Computed values

transition-state theory on rev-vdW-DF2//r2SCAN+rVV10 run on amorphous SiO₂ with 4.1 OH/nm², (cyclopentadienyl)trimethoxohafnium adsorbed on a full inhibitor layer of acetic acid (bound by AcOH + OH* → C2H3O2* + H2O; 3.4 per nm²), less one molecule per cell,, surface cell area 1.45 nm² (remark: not checked against measurements; one patch of a glass that a learned potential made; the slab has a lower form; with estimated vibrations) finished: common logarithm of k_des in s⁻¹ for the molecularly adsorbed species leaving intact at 150 °C = 11.7
transition-state theory on optB88-vdW//r2SCAN+rVV10 run on bare Ru(0001), tetrakis(dimethylamido)hafnium adsorbed on a full inhibitor layer of 1-hexyne (bound by BuCCH → C6H9* + ½ H2; 6.3 per nm²), less one molecule per cell,, 1.57 nm² cell (remark: not checked against measurements; with estimated vibrations) finished: common logarithm of k_des in s⁻¹ for the molecularly adsorbed species leaving intact at 150 °C = 11.0, common logarithm of k_des in s⁻¹ for the molecularly adsorbed species leaving intact at 250 °C = 12.5